First-principles data

* GeSiC (P3m1), neutral Si-on-C antisite (next to 1 Ge and 3 Si), 24-atom cell: PBEsol mean outward displacement of first-shell atoms from the defect site 0.243 angstrom, displacement d_max of the most displaced host atom 0.265 angstrom
* NbWSi4 (Cmmm, no. 65): PBEsol lattice parameter a 4.566 angstrom, cell parameter along the b axis 7.987 angstrom, c 4.567 angstrom, mass density 7.759 g/cm3, average nearest-neighbor distance ⟨dNN⟩ 2.642 angstrom, smallest interatomic separation 2.642 angstrom
* CdSn3O4, Al-on-Sn substitution (Al_Sn) (site 1 of 2) in a sheet, 8.33% Al-doped: PBEsol vertical distance between the top and bottom atoms 3.456 angstrom, average distance from the impurity site to the 4 nearest atoms 1.794 angstrom, areal strain based on area per atom -5.387 %
* NaSn3 (Pm-3m, no. 221): PBEsol average volume per atom 25.6 Å3/atom
* CdI2-type PtO2, freestanding sheet, 2-layer stack: r2SCAN+D3(BJ) valence band maximum below the vacuum level 7.27 eV
* AlGaB2P4 (P-42m, no. 111): PBE harmonic mean of the directional hole effective masses 0.290 mₑ, Hill-averaged shear modulus GH 79.24 GPa, Hill Young's modulus EH 191.5 GPa, max. Γ phonon freq. (computed cell) 664.5 cm-1
* BaSi2 (P6/mmm), (11-20) surface, 8.2 Å film: r2SCAN+SOC (remark: doubtful) electronic density of states near the Fermi level (within about 0.2 eV) 0.357 states/eV per atom
* Ge7Si5 (P1, no. 1), neutral vacancy on the Ge sublattice (V_Ge) (site 2 of 7), Si-rich case, periodic cell with 24 atoms: PBE formation energy 2.97 eV
* FeCoNi (P3m1, no. 156), neutral vacancy on the Fe sublattice (V_Fe), 27-atom host supercell, chemical potentials taken from the elemental phases: PBE formation energy 1.51 eV
* CaFe2P2 (I4/mmm, no. 139), (101)-oriented surface, slab thickness = 7.1 Å: r²SCAN (remark: doubtful) electronic density of states near the Fermi level (within about 0.2 eV) 0.991 states/eV per atom
* HfZrP2Cl2 (Pm, no. 6), freestanding sheet, 2-layer stack: HSE06@PBE calculated lowest direct band-gap energy E_dir 2.001 eV
* fcc Zr, (001)-oriented surface, slab thickness = 6.7 Å: LDA electronic density of states near the Fermi level (within about 0.2 eV) 1.896 states/eV per atom
* AuGaGeTeSe3 (P1): PBE energy of mixing ΔE_mix (reference states: AuGaGeSe4 and AuGaGeTe4, both in space group I-4) 3.640 meV per atom, harmonic mean of the directional hole effective masses 0.128 mₑ
* LaSe, (110) film, about 8 Å thick, with Pb for the outermost La: LDA electronic density of states near the Fermi level (within about 0.2 eV) 0.587 states/eV per atom
* TbLaTe6 (Amm2, no. 38), freestanding sheet, 1L: r²SCAN (remark: not the ground state) largest on-site spin moment 5.964 μ_B
* InGaSeTe (P3m1, no. 156), P-on-Te substitution (P_Te) (next to 3 In), 25% P-doped: LDA (remark: doubtful) net spin magnetization integrated over the cell 0.119 μ_B, largest on-site spin moment 0.044 μ_B